DFT results

| compound | space group | measured | theory | remark | result |
|---|---|---|---|---|---|
| pyrochlore Tm2V2O7 | - | - | r²SCAN+U | 4f levels left out; 4f moments left out | ∂Eg/∂p -1.5 meV/GPa; calculated V(dE_g/dV) 0.34 eV; calculated rate of change of the minimum vertical gap with the natural logarithm of volume -0.49 eV; normalized volume derivative of the magnetic moment, (V/M)(dM/dV) 0.47; K 221 GPa |
| magnesium palladium platinum oxide MgPdPt2O6 | Cmmm | - | DFT-r2SCAN | - | ∂Eg/∂p 16.3 meV/GPa; calculated V(dE_g/dV) -3.39 eV; calculated rate of change of the minimum vertical gap with the natural logarithm of volume -3.47 eV; K 207 GPa |
| neodymium magnesium tin oxide Nd2MgSnO6 | P21/c | - | DFT-r2SCAN | 4f levels left out | ∂Eg/∂p 56.3 meV/GPa; calculated V(dE_g/dV) -8.81 eV; calculated rate of change of the minimum vertical gap with the natural logarithm of volume -9.34 eV; K 157 GPa |
| C10H26O6P2Sn | P-1 | - | r²SCAN+rVV10 | - | ∂Eg/∂p 11.7 meV/GPa; calculated V(dE_g/dV) -0.12 eV; calculated rate of change of the minimum vertical gap with the natural logarithm of volume 0.50 eV; K 10.4 GPa |
| zinc manganite | Cm | ZnMn2O4 (I41/amd): bulk modulus = 197 GPa | r²SCAN+U | - | ∂Eg/∂p 2.6 meV/GPa; calculated V(dE_g/dV) -0.45 eV; calculated rate of change of the minimum vertical gap with the natural logarithm of volume 0.16 eV; normalized volume derivative of the magnetic moment, (V/M)(dM/dV) 0.25; K 171 GPa |
| MgP4O6Cl10 | P-1 | - | r²SCAN+rVV10 | - | ∂Eg/∂p 15.3 meV/GPa; calculated V(dE_g/dV) -0.15 eV; calculated rate of change of the minimum vertical gap with the natural logarithm of volume -0.15 eV; K 9.6 GPa |
| Sr3P4O13 | P-1 | - | DFT-r2SCAN | - | ∂Eg/∂p 80.2 meV/GPa; calculated V(dE_g/dV) -4.82 eV; calculated rate of change of the minimum vertical gap with the natural logarithm of volume -4.87 eV; K 60.2 GPa |
| lithium indium rhodium oxide LiInRh4O8 | F-43m | - | DFT-r2SCAN | - | ∂Eg/∂p 5.2 meV/GPa; calculated V(dE_g/dV) -0.86 eV; calculated rate of change of the minimum vertical gap with the natural logarithm of volume -0.86 eV; K 165 GPa |
| yttrium metaborate | Ibam | - | DFT-r2SCAN | - | ∂Eg/∂p 39.9 meV/GPa; calculated V(dE_g/dV) -5.96 eV; calculated rate of change of the minimum vertical gap with the natural logarithm of volume -6.54 eV; K 149 GPa |
| barium aluminum nitride Ba3AlN3 | P21/c | - | DFT-r2SCAN | - | ∂Eg/∂p -18.0 meV/GPa; calculated V(dE_g/dV) 1.12 eV; calculated rate of change of the minimum vertical gap with the natural logarithm of volume 1.27 eV; K 61.8 GPa |
| Mg2Te3O8 | C2/c | - | DFT-r2SCAN | - | ∂Eg/∂p -66.3 meV/GPa; calculated V(dE_g/dV) 3.33 eV; K 50.3 GPa |
| NbN2F5 | Imm2 | - | r²SCAN+rVV10 | - | ∂Eg/∂p -17.2 meV/GPa; calculated V(dE_g/dV) 0.17 eV; calculated rate of change of the minimum vertical gap with the natural logarithm of volume 0.17 eV; K 9.8 GPa |
| barium indium oxide Ba4In6O13 | Iba2 | - | DFT-r2SCAN | - | ∂Eg/∂p -11.2 meV/GPa; calculated V(dE_g/dV) 1.28 eV; calculated rate of change of the minimum vertical gap with the natural logarithm of volume 1.29 eV; K 114 GPa |
| barium silver fluoride BaAg2F8 | I-4 | - | DFT-r2SCAN | - | ∂Eg/∂p -28.5 meV/GPa; calculated V(dE_g/dV) 0.78 eV; K 27.4 GPa |
| BaCuTeO6 | P312 | - | DFT-r2SCAN | - | ∂Eg/∂p -4.4 meV/GPa; calculated V(dE_g/dV) 0.40 eV; calculated rate of change of the minimum vertical gap with the natural logarithm of volume -0.03 eV; normalized volume derivative of the magnetic moment, (V/M)(dM/dV) 0.40; K 90.8 GPa |
| C6H8BrNO | P21/c | - | r²SCAN+rVV10 | - | ∂Eg/∂p -116 meV/GPa; calculated V(dE_g/dV) 1.92 eV; calculated rate of change of the minimum vertical gap with the natural logarithm of volume 1.50 eV; K 16.6 GPa |
| Tm2Cu(SO4)2(TeO3)2 | P-1 | - | DFT-r2SCAN | 4f levels left out; 4f moments left out | ∂Eg/∂p 36.2 meV/GPa; calculated V(dE_g/dV) -2.22 eV; calculated rate of change of the minimum vertical gap with the natural logarithm of volume -2.11 eV; normalized volume derivative of the magnetic moment, (V/M)(dM/dV) -0.10; K 61.3 GPa |
| Ca(HSeO4)2·H2O | P21/c | - | r²SCAN+rVV10 | - | ∂Eg/∂p 9.1 meV/GPa; calculated V(dE_g/dV) -0.34 eV; calculated rate of change of the minimum vertical gap with the natural logarithm of volume -0.34 eV; K 37.2 GPa |
| BaCu2GeS4 | P3121 | - | DFT-r2SCAN | - | ∂Eg/∂p 68.9 meV/GPa; calculated V(dE_g/dV) -4.34 eV; calculated rate of change of the minimum vertical gap with the natural logarithm of volume -4.28 eV; K 63.1 GPa |
| cobalt chromate | Pnma | - | r²SCAN+U | - | ∂Eg/∂p -50.0 meV/GPa; calculated V(dE_g/dV) 1.85 eV; calculated rate of change of the minimum vertical gap with the natural logarithm of volume 1.99 eV; normalized volume derivative of the magnetic moment, (V/M)(dM/dV) 0.01; K 36.9 GPa |
| hafnium disulfide | P21/m | HfS2 (P-3m1): bulk modulus = 31.9 GPa | DFT-r2SCAN | - | ∂Eg/∂p -48.4 meV/GPa; calculated V(dE_g/dV) 4.08 eV; calculated rate of change of the minimum vertical gap with the natural logarithm of volume 3.32 eV; K 84.4 GPa |
| copper(I) hexafluorophosphate | Fm-3m | - | DFT-r2SCAN | - | ∂Eg/∂p -12.5 meV/GPa; calculated V(dE_g/dV) 0.54 eV; calculated rate of change of the minimum vertical gap with the natural logarithm of volume 0.54 eV; K 43.0 GPa |
| BaMnF6 | R-3m | - | r²SCAN+U | - | ∂Eg/∂p 2.9 meV/GPa; calculated V(dE_g/dV) -0.17 eV; calculated rate of change of the minimum vertical gap with the natural logarithm of volume -0.47 eV; normalized volume derivative of the magnetic moment, (V/M)(dM/dV) 0.07; K 59.4 GPa |
| α-ZrNI | Pmmn | - | r²SCAN+rVV10 | - | ∂Eg/∂p -9.1 meV/GPa; calculated V(dE_g/dV) 0.27 eV; calculated rate of change of the minimum vertical gap with the natural logarithm of volume 0.27 eV; K 30.3 GPa |